DFT results

Compound & Theory & ΔE$_c$ (second layer relative to the first layer) [eV] & ΔE$_v$ (first layer relative to the second layer) [eV] & Calculated band gap of the first layer [eV] & Calculated band gap of the second layer [eV] \\
\hline
Al0.1875Ga0.8125As/In0.5625Al0.4375As0.0625P0.9375 on GaAs(001) & HSE06 + SOC & 0.101 & 0.551 & 1.53 & 2.19 \\
interface of In$_x$Ga$_{1-x}$As (x = 0.75) with In$_x$Al$_{1-x}$As (x = 0.4375) on a (001) AlAs$_{0.25}$Sb$_{0.75}$ substrate & HSE06 + SOC & 0.700 & 0.190 & 0.319 & 1.21 \\